DFT results

- AcWN3 (space group P41), no spin: HSE06 average volume per atom 13.4 Å^3/atom
- chalcopyrite zinc silicon phosphide, (1 0 0) surface plane: r2SCAN specific surface energy 1.13 J/m^2
- Pd3Pb3Bi4 (space group I-43d), (3 1 0) surface plane: r2SCAN+rVV10 specific surface energy 0.60 J/m^2
- RhNbO4 (space group P-421m): HSE06 calculated minimum direct energy gap 2.86 eV, calculated band gap with SOC 2.71 eV
- yttrium carbodiimide (Y2(CN2)3) (space group C2/m): HSE06 (on a learned potential's structures, which DFT didn't relax again where its forces were small, with any size correction from that potential's own relaxations, and in HSE06's lattice) HSE06-calculated migration energy E_m of Cu_i along the easiest route 0.73 eV
- Cs2LiAlAs2 (space group Pmma): optB86b-vdW formation energy from the elements -0.56 eV atom⁻¹
- ordered Mg0.8Zn0.2O (space group I4/m): r2SCAN+rVV10 formation energy from the elements -2.74 eV atom⁻¹
- NaLa2Sc3 (space group P-3m1): r2SCAN (remark: the magnetic order is undecided) net magnetization 0.06 μB/atom
- PdPt3Sn4 (space group P-3m1), (10-11) surface: r2SCAN electron work function 4.51 eV
- LiZn5Ti12O30 (space group Cm), (0 0 1) surface plane: r2SCAN (remark: may be polar) specific surface energy 0.99 J/m^2
- CuThNS (space group R-3m): r2SCAN calculated bandgap 1.53 eV
- ordered Sn0.5Si0.5Se2 (space group I-4): HSE06 calculated minimum direct energy gap 2.61 eV, calculated band gap with SOC 2.53 eV
- BaB5C2N2H3 (space group Pc): r2SCAN average volume per atom 10.2 Å^3/atom
- NaCuZnSiS4 (space group I-4), (3 1 2) surface plane: r2SCAN (remark: perhaps lowered by a distortion) specific surface energy 0.50 J/m^2
- HfNiGe (space group Pnma), (210) surface: r2SCAN r2SCAN molecular adsorption energy of CH4 -0.27 eV
- Ac2RuRhGe2 (space group P-4m2), (0 0 1) surface plane: PBEsol specific surface energy 0.45 J/m^2
- Zr2AlN MAX phase: r2SCAN+rVV10 average volume per atom 16.3 Å^3/atom
- Cd16Ge16N31H (space group P1): r2SCANh average volume per atom 13.1 Å^3/atom
- Hf5O9S (space group P21/c): r2SCAN formation energy from the elements -3.56 eV atom⁻¹
- KCa2Au4 (space group I4/mmm): PBEsol incompressibility 40 GPa
- La2ScRh4Al (space group I4/mmm): r2SCAN shear modulus G 20 GPa, Young's modulus of elasticity 57 GPa
- MnTiO4 (space group Cmmm): HSE06 calculated bandgap 1.80 eV
- monoclinic tungsten dioxide: r2SCAN+U calculated bandgap 0.80 eV
- LaCdAsTe (space group P-3m1), (0001) surface: r2SCAN+rVV10 specific surface energy 0.13 J/m^2
- PrNiSb (space group F-43m), neutral vacancy on the Ni sublattice, Ni-rich: r2SCAN+rVV10 energy of formation -0.22 eV
- Sc5Hf3N8 (space group R-3m): r2SCAN formation energy from the elements -2.15 eV atom⁻¹
- Zr3O3N2 (space group P-1), temperature: 1200: PET-MAD, by classical dynamics mean α_L (300–1200 K) from uMLIP molecular dynamics 6.8 ppm/K
- Cu2NiSi (space group P-3m1), (10-12) surface, no spin: r2SCAN specific surface energy 0.86 J/m^2
- ScHf7Au8In8 (space group F-43m), interstitial H: r2SCAN binding energy of a single interstitial H atom -0.35 eV, ΔV on adding one H atom 2.0 Å3, ΔM_tot of the cell on adding one H atom 0.00 μB
- ReOsSi2P (space group Pbcn): r2SCAN shear modulus G 131 GPa, Young's modulus of elasticity 333 GPa
- Ti2Ge (space group P4/nmm): r2SCAN mass per unit volume 5.70 g cm⁻³, decomposition energy ΔE_d (compound minus competing phases) 25 meV per atom, cohesive energy per atom 5.06 eV atom⁻¹, DOS at the Fermi level 0.66 per eV per atom
- Ti4MoB2HTe (space group I4/mcm): r2SCAN formation energy from the elements -0.71 eV atom⁻¹